Calculated properties

With DFT-r2SCAN, we obtain for CaHfCu4Al2 in P-6m2, hexagonal a Hf 5d orbital occupancy per atom of 3.4, a hafnium 5d band centre (filled states only, Fermi level at zero) of -2.62 eV, a Cu 3d orbital occupancy per atom of 9.7, a copper 3d band centre (filled states only, Fermi level at zero) of -3.46 eV, an Al 3p orbital occupancy per atom of 2.8 and an aluminum 3p band centre (filled states only, Fermi level at zero) of -2.87 eV.

With DFT-r2SCAN, we obtain for LuPt2Si2 in I4/mmm, tetragonal a Si 3p orbital occupancy per atom of 3.0 and a silicon 3p band centre (filled states only, Fermi level at zero) of -4.68 eV.

Calculations on BaCaYSbO6 in F-43m, cubic with DFT-r2SCAN yield a Sb 5p orbital occupancy per atom of 1.1, a normalized first moment of the occupied Sb 5p projected density of states about the VBM of -4.12 eV, an O 2p orbital occupancy per atom of 5.1 and a normalized first moment of the occupied O 2p projected density of states about the VBM of -1.80 eV.

With r2SCAN+U+rVV10, we obtain for TiBr2Cl in Amm2 a Ti 3d orbital occupancy per atom of 2.5, a normalized first moment of the occupied Ti 3d projected density of states about the VBM of -2.53 eV, a Br 4p orbital occupancy per atom of 5.3, a normalized first moment of the occupied Br 4p projected density of states about the VBM of -2.70 eV, a Cl 3p orbital occupancy per atom of 5.4 and a normalized first moment of the occupied Cl 3p projected density of states about the VBM of -3.43 eV.

With DFT-r2SCAN, we obtain for HoRuB4 in Pbam, orthorhombic a Ho 5d orbital occupancy per atom of 2.0, a holmium 5d band centre (filled states only, Fermi level at zero) of -4.37 eV, a Ru 4d orbital occupancy per atom of 7.0, a ruthenium 4d band centre (filled states only, Fermi level at zero) of -3.37 eV, a B 2p orbital occupancy per atom of 2.5 and a boron 2p band centre (filled states only, Fermi level at zero) of -4.82 eV.

With DFT-r2SCAN, we obtain for Y2Co2Ge3 in Cmcm, orthorhombic a Ge 4p orbital occupancy per atom of 3.0 and a germanium 4p band centre (filled states only, Fermi level at zero) of -3.34 eV.

Calculations on Zr2AgGa2 in C2/m, monoclinic with DFT-r2SCAN yield a Zr 4d orbital occupancy per atom of 3.0, a zirconium 4d band centre (filled states only, Fermi level at zero) of -1.62 eV, an Ag 4d orbital occupancy per atom of 9.6, a silver 4d band centre (filled states only, Fermi level at zero) of -5.52 eV, a Ga 4s orbital occupancy per atom of 1.1 and a gallium 4s band centre (filled states only, Fermi level at zero) of -6.80 eV.

Calculations on RuSn6Bi2 in P-62m, hexagonal with r2SCAN+rVV10 yield a Ru 4d orbital occupancy per atom of 7.6, a ruthenium 4d band centre (filled states only, Fermi level at zero) of -2.25 eV, a Sn 5s orbital occupancy per atom of 1.6, a tin 5s band centre (filled states only, Fermi level at zero) of -6.67 eV, a Sn 5p orbital occupancy per atom of 2.3 and a tin 5p band centre (filled states only, Fermi level at zero) of -3.24 eV.

With DFT-r2SCAN, we obtain for Ti12In3Sn in Pmmm, orthorhombic a Sn 5s orbital occupancy per atom of 1.4, a tin 5s band centre (filled states only, Fermi level at zero) of -8.25 eV, a Sn 5p orbital occupancy per atom of 3.4 and a tin 5p band centre (filled states only, Fermi level at zero) of -3.00 eV.

With DFT-r2SCAN, we obtain for BaGeO3 in P-1, triclinic a Ba 5p orbital occupancy per atom of 5.9, a normalized first moment of the occupied Ba 5p projected density of states about the VBM of -9.95 eV, a Ge 4s orbital occupancy per atom of 0.5, a normalized first moment of the occupied Ge 4s projected density of states about the VBM of -6.52 eV, a Ge 4p orbital occupancy per atom of 1.0 and a normalized first moment of the occupied Ge 4p projected density of states about the VBM of -3.34 eV.

Calculations on KTlOs2O8 in C2/m, monoclinic with DFT-r2SCAN yield a K 3p orbital occupancy per atom of 6.0, a normalized first moment of the occupied K 3p projected density of states about the VBM of -13.51 eV, a Tl 6s orbital occupancy per atom of 1.9, a normalized first moment of the occupied Tl 6s projected density of states about the VBM of -4.20 eV, a Tl 6p orbital occupancy per atom of 0.4 and a normalized first moment of the occupied Tl 6p projected density of states about the VBM of -5.89 eV.

With r2SCAN+rVV10, we obtain for C10H12ClF6N4OPPtS in P-1 a S 3p orbital occupancy per atom of 2.4, a normalized first moment of the occupied S 3p projected density of states about the VBM of -5.76 eV, a Cl 3p orbital occupancy per atom of 5.5, a normalized first moment of the occupied Cl 3p projected density of states about the VBM of -1.68 eV, a F 2p orbital occupancy per atom of 5.6 and a normalized first moment of the occupied F 2p projected density of states about the VBM of -4.34 eV.